Computed values

r²SCAN predicts that Hf3ZrO [C2/m] has a density ρ of 11.54 g/cm³, an E_hull (compound itself excluded from the hull) of 23 meV per atom, a cohesive energy per atom of 6.70 eV/atom and an electronic density of states at the Fermi level N(E_F) of 0.48 per eV per atom.
r²SCAN gives Nd2Hf2O7 [Fd-3m] a density ρ of 8.30 g/cm³ and an E_hull (compound itself excluded from the hull) of -67 meV per atom. As measured, Nd2Hf2O7 (Fd-3m) has a density of 8.38 g/cm³.
r²SCAN gives Nb3N2 [Immm, No. 71] a density ρ of 8.24 g/cm³, a cohesive energy per atom of 6.85 eV/atom and an electronic density of states at the Fermi level N(E_F) of 0.544 per eV per atom.
r2SCAN+rVV10 gives La4ON2 [R-3m, No. 166] (non-spin-polarized) a density ρ of 6.77 g/cm³, a cohesive energy per atom of 6.03 eV/atom and an electronic density of states at the Fermi level N(E_F) of 0.634 per eV per atom.